Q: What does r²SCAN give for one additional Br atom incorporated in an amorphous Ti₃₅Si₂₂N₄₃ matrix (averaged over structural models) (remark: not checked against measurements; a site's energy may be too low, if the glass itself settled; a most stable site has a host atom moved to another place, and a lower one may have been missed; the glass itself settled at a site, which makes this unsure; a learned potential made the glass)?
A: The quantum zero-point correction to the solution energy at the preferred site from molecular Br₂ gas is 0.02 eV.

Q: What does harmonic transition-state theory on rev-vdW-DF2 give for the reaction H2* → 2 H* on Ir(211) precovered with 2.2 acac per nm² (1.82 nm² cell, acac: acetylacetonate) (remark: this method missed its lab check on clean surfaces' barriers; it may split as it lands; the saddle is mainly another motion than the bond's breaking)?
A: The log10(kf/s⁻¹) at 200 °C is 9.6, the log10(kf/s⁻¹) at 300 °C is 9.9 and the log10(kf/s⁻¹) at 400 °C is 10.2.